Computed values

diamond (C), defect pair of a substitutional Al impurity and a H interstitial defect (Al_C–H_i), total spin moment of 0 μB in the 0 charge state and 1 μB in the -1 charge state | DFT-HSE06 (remark: the pair isn't bound at some charges; one vibration describes it poorly; such values missed their lab check) | Huang Rhys factor (charge 0, from the geometry of charge -1): 14 | effective phonon energy (charge 0, along the 0/-1 configuration coordinate): 135 meV | effective phonon energy (charge -1, along the 0/-1 configuration coordinate): 108 meV | emission width at 0 K (hole capture at charge -1): 0.20 eV